## YHfAg4 [Cmmm]
GGA-PBEsol results
density of states within about 0.2 eV of the Fermi level: 0.358 states/eV per atom
shear modulus (Hill average): 41.14 GPa
Young's modulus (Hill average): 109.9 GPa
Drude plasma energy (mean over directions): 3.118 eV
resistivity times mean free path, ρλ (mean over directions): 26.18 10⁻¹⁶ Ω m²
Poisson's ratio (Hill average): 0.336

## Hf2Ti2CN3 [P-3m1]
GGA-PBEsol results
elastic constant C33: 614.9 GPa
elastic constant C44: 96.72 GPa
Poisson's ratio (Hill average): 0.264
longitudinal speed of sound in a polycrystal: 6.856 km/s
transverse speed of sound in a polycrystal: 3.880 km/s
elastic Debye temperature: 584.7 K

## BiSe2 [P-1]
RPA@r2SCAN results
remark: doubtful: it includes the strain energy of another functional's geometry
formation energy: -0.3 eV/atom

## GaAlBSb3 [Imm2]
HSE results
computed band gap: 0.6 eV